Simulation summary

* monoclinic HfO$_{2}$, defect pair of Sc substituting for Hf and Si substituting for Hf, q = -2, S = 1/2, approximately C1 symmetry: PBEsol on HSE06 geometries total spin population on the Hf atoms 0.07 electrons, total spin population on the O atoms 0.36 electrons, total spin population on the Sc atoms 0.00 electrons, total spin population on the Si atoms 0.56 electrons
* shorted metal-ferroelectric-metal structure of Pca2_1 HfO$_{2}$(001) with W(110) as top and bottom electrodes, 8 cation planes thick, bcc W strained to fit the film, abrupt single-domain model, polarization counted from cubic fluorite, with 1/2 H added for each outermost cation at its top interface, polarized away from the top interface, planes counted from the interface that the polarization points away from: r²SCAN+rVV10 (remark: not checked against measurements) polar cation–anion off-centring along the film normal in cation layer 2 0.28 angstrom, polar cation–anion off-centring along the film normal in cation layer 3 0.30 angstrom, polar cation–anion off-centring along the film normal in cation layer 4 0.30 angstrom, polar cation–anion off-centring along the film normal in cation layer 5 0.30 angstrom, polar cation–anion off-centring along the film normal in cation layer 6 0.30 angstrom, polar cation–anion off-centring along the film normal in cation layer 7 0.31 angstrom